Calculated properties

We ran PBE on Pb4SeS3 [Pm-3m] (remark: doubtful: the cell and its end members may not have kept one structure) and found that its energy of mixing from PbS and PbSe in the Fm-3m structure is 9.868 meV/atom.
We ran PBE on a P-on-Te substitution (next to 2 Mn and 2 Zn) in manganese nickel zinc telluride MnNiZn2Te4 [Pmm2, no. 25] (biaxial ε∥ = +2% on (001) ≡ {001}_tet, 6.25% P) (remark: doubtful) and found that its lattice constant a is 4.404 Å, its lattice constant b is 8.758 Å, its lattice constant c is 5.840 Å, its mean distance from the doped site to its 4 nearest neighbours is 2.375 Å and its change in volume per atom is -1.877 %.